Simulation summary

Within ωB97M-V/SMD//B3LYP-D4, the INT2 structure on the aqueous-phase pathway for Sn–O scission of Sn(OH)-OSnOH (a molecular model of SnO) by the HF2⁻ anion (3 further explicit waters, etchant at 1 mol/L, a path on which the metal first binds the new group; at this point: with the bond whole and a new group other than water on the metal) is found to have a WBI of the Sn–O bond to the leaving group of 0.48, an intrinsic atomic orbital (IAO) charge on the Sn center of 1.13 e and an IAO partial charge of the leaving oxygen atom of -0.87 e.
aqueous Sn(OH)-OSnOH (before any attack on the bond shown by the dash) was studied in ωB97M-V/SMD//B3LYP-D4, where its WBI of the Sn–O bond to the leaving group equals 0.79, its intrinsic atomic orbital (IAO) charge on the Sn center equals 1.14 e, its IAO partial charge of the leaving oxygen atom equals -1.06 e, its E(HOMO) equals -8.803 eV and its ε_LUMO (orbital may be diffuse) equals 0.065 eV.
Within ωB97M-V/SMD//B3LYP-D4, the Sn(OH)3-OSn(OH)3 cluster model of SnO2 at the first transition state of tin–oxygen bond scission by H2PO4⁻ in water (3 further explicit waters, etchant at 1 mol/L, a path on which the metal first binds the new group; at this point: Sn-O forms) is found to have a Sn-O Wiberg bond order (forming bond) of 0.04.
Within ωB97M-V/SMD//B3LYP-D4, the first transition state in the aqueous cleavage of the Sn-O bond of Sn(CH3)(OH)2-OSn(OH)2CH3 (a cluster model of a tin-oxo resist) by HCl (3 further explicit waters, etchant at 1 mol/L, its parts already together, a path on which the metal first binds the new group; at this point: Sn-Cl forms) is found to have a WBI of the Sn–O bond to the leaving group of 0.55, an intrinsic atomic orbital (IAO) charge on the Sn center of 1.82 e, an IAO partial charge of the leaving oxygen atom of -0.86 e and a Sn-Cl Wiberg bond order (forming bond) of 0.15.